DFT results

Compound & Symmetry & Functional & Remark & Formation energy [eV/atom] \\
\hline
Ni$_{3}$PtSc$_{2}$ & R$\bar{3}$m, No. 166 & LAK & doubtful: it includes the strain energy of another functional's geometry & -0.6 \\
MgS$_{2}$Sn & P3m1, No. 156 & r²SCAN & - & -1.0 \\